Calculated properties

optB88-vdW//rev-vdW-DF2 run on CC(CF3)O* → CF3CO* + C* on Rh(100) (remark: not checked against measurements) finished: reaction energy at infinite separation of the adsorbed species = -1.12 eV